DFT results

According to r2SCAN+rVV10, the reaction Si-C + NH3 → Si-NH2 + H-C of one molecule with one Si-C bond in amorphous hydrogenated silicon carbide (a-SiC:H) containing 42 at.% hydrogen (Si40C44H60 model) (at one 1.91 Å bond picked for a low transition state and for a low product, with the attacked Si bonded to 1 H and 3 C, and the leaving C to 1 H and 3 Si at angles of 101°, 103° and 131° to the bond, before the molecule comes) (remark: the glass is a bond-switching model) has a Bader charge of the attacked Si of 2.72 e and a Bader charge of the leaving C of -2.05 e.
At the r2SCAN+rVV10 level, the reaction Si-N + HF → Si-F + H-N of one molecule with one Si-N bond in hydrogenated amorphous silicon carbonitride (a-SiCN:H, 39 at.% H, Si36N22C28H54 cell) (at one 1.77 Å bond picked for a low transition state, with the attacked Si bonded to 1 H and 3 N, and the leaving N to 1 H and 2 Si at angles of 114° and 126° to the bond, in the product) (remark: the glass is a bond-switching model) shows a Bader charge of the attacked Si of 3.02 e, a Bader charge of the leaving N of -1.60 e, a Bader charge of the molecule's F of -0.88 e and a Bader charge of the transferred H of 0.43 e.
According to r2SCAN+rVV10, the reaction Si-O + HF → Si-F + H-O of one molecule with one Si-O bond in low-density a-SiO2 (post-reaction structure for one scissile bond (1.61 Å, chosen for a low TS), attacked Si center bound to 4 O, leaving-group O to 2 Si at 125° to the scissile bond) (remark: the glass is a bond-switching model) has a Bader charge of the attacked Si of 3.26 e, a Bader charge of the leaving O of -1.44 e, a Bader charge of the molecule's F of -0.84 e and a Bader charge of the transferred H of 0.64 e.
According to r2SCAN+rVV10, the reaction Si-CH3 + H2 → Si-H + CH4 of one molecule with one Si-CH3 bond in low-k organosilicate glass (SiCOH) with a 1:1 CH3:Si ratio (Si22C22O33H66 supercell) (at one 1.85 Å bond picked for a low transition state, with the attacked Si bonded to 2 O and 2 C, and the leaving C to 3 H and 1 Si at angles of 111°, 111° and 113° to the bond, before the molecule comes) (remark: the glass is a bond-switching model) has a Bader charge of the attacked Si of 3.04 e and a Bader charge of the leaving C of -0.73 e.
At the r2SCAN+rVV10 level, the reaction Si-CH3 + H2O → Si-OH + CH4 of one molecule with one Si-CH3 bond in porous organosilica glass (SiCOH) with Me/Si = 2/3 (simulation cell: Si27C18O45H54) (transition state for one representative 1.84 Å Si–C bond, attacked Si coordinated by 3 O and 1 C, leaving C by 3 H and 1 Si at 110°, 111° and 111° to that bond) (remark: the glass is a bond-switching model) shows a Bader charge of the attacked Si of 3.20 e, a Bader charge of the leaving C of -0.63 e, a Bader charge of the molecule's O of -1.35 e and a Bader charge of the transferred H of 0.44 e.
At the r2SCAN+rVV10 level, the reaction Si-H + NH3 → Si-NH2 + H2 of one molecule with one Si-H bond in hydrogenated amorphous silicon carbonitride (a-SiCN:H, 21 at.% H, Si46N32C26H28 cell) (at one 1.49 Å bond picked for a low transition state, with the attacked Si bonded to 1 H and 3 N, and the leaving H to 1 Si, at the transition state) (remark: the glass is a bond-switching model; other bonds change too; the highest of 2 saddles) shows a Bader charge of the attacked Si of 3.09 e, a Bader charge of the leaving H of -0.53 e, a Bader charge of the molecule's N of -1.51 e and a Bader charge of the transferred H of 0.36 e.
At the r2SCAN+rVV10 level, the reaction Si-O + HBr → Si-Br + H-O of one molecule with one Si-O bond in carbon-bridged OSG (SiCOH) with bridging CH2:O = 1:3 (model Si32C16O48H32) (at one typical 1.62 Å bond of the attacked SiO4 unit, leaving O shared by 2 Si with a bond angle of 144°, molecule adjacent prior to reaction) (remark: the glass is a bond-switching model) shows a Bader charge of the attacked Si of 3.27 e, a Bader charge of the leaving O of -1.64 e, a Bader charge of the molecule's Br of -0.15 e and a Bader charge of the transferred H of 0.17 e.
At the r2SCAN+rVV10 level, the reaction Si-OH + HF → Si-F + H2O of one molecule with one Si-OH bond in OH-containing amorphous SiO2 (OH/Si molar ratio 1/6, cell composition Si36O75H6) (at one 1.61 Å bond picked as typical, with the attacked Si bonded to 4 O, and the leaving O to 1 H and 1 Si at an angle of 124° to the bond, with the molecule beside it, before it reacts) (remark: the glass is a bond-switching model) shows a Bader charge of the attacked Si of 3.27 e, a Bader charge of the leaving O of -1.48 e, a Bader charge of the molecule's F of -0.82 e and a Bader charge of the transferred H of 0.77 e.
According to r2SCAN+rVV10, the reaction Si-C + H2 → Si-H + H-C of one molecule with one Si-C bond in H-containing amorphous SiOCN (11 at.% H, simulated as Si40O40N18C10H14) (at one 1.84 Å bond picked as typical, with the attacked Si bonded to 1 O, 2 N and 1 C, and the leaving C to 2 H and 2 Si at angles of 106°, 113° and 114° to the bond, at the transition state) (remark: the glass is a bond-switching model; other bonds change too) has a Bader charge of the attacked Si of 3.10 e, a Bader charge of the leaving C of -1.14 e, a Bader charge of the molecule's attacking H of -0.62 e and a Bader charge of the transferred H of 0.12 e.
At the r2SCAN+rVV10 level, the reaction Si-O + H2 → Si-H + H-O of one molecule with one Si-O bond in 7 at.% F-doped silica glass (SiOF) modeled as Si36F8O68 (at one 1.63 Å bond picked for a low product, with the attacked Si bonded to 4 O, and the leaving O to 2 Si at an angle of 123° to the bond, with the molecule beside it, before it reacts) (remark: the glass is a bond-switching model) shows a Bader charge of the attacked Si of 3.26 e, a Bader charge of the leaving O of -1.63 e, a Bader charge of the molecule's attacking H of 0.00 e and a Bader charge of the transferred H of 0.01 e.
According to r2SCAN+rVV10, the reaction Si-N + H2O → Si-OH + H-N of one molecule with one Si-N bond in SiN:H (amorphous, H content 20 at.%, model Si44N62H26) (at one 1.74 Å bond picked for a low transition state, with the attacked Si bonded to 4 N, and the leaving N to 1 H and 2 Si at angles of 115° and 124° to the bond, with the molecule beside it, before it reacts) (remark: the glass is a bond-switching model) has a Bader charge of the attacked Si of 3.12 e, a Bader charge of the leaving N of -1.96 e, a Bader charge of the molecule's O of -1.38 e and a Bader charge of the transferred H of 0.67 e.
According to r2SCAN+rVV10, the reaction Si-H + HF → Si-F + H2 of one molecule with one Si-H bond in amorphous hydrogenated silicon-rich nitride (SiN:H) with 13 atomic percent hydrogen (simulation cell Si52N56H16) (at one 1.49 Å bond picked for a low transition state, with the attacked Si bonded to 1 H, 2 N and 1 Si, and the leaving H to 1 Si, with the molecule beside it, before it reacts) (remark: the glass is a bond-switching model) has a Bader charge of the attacked Si of 2.30 e, a Bader charge of the leaving H of -0.65 e, a Bader charge of the molecule's F of -0.82 e and a Bader charge of the transferred H of 0.74 e.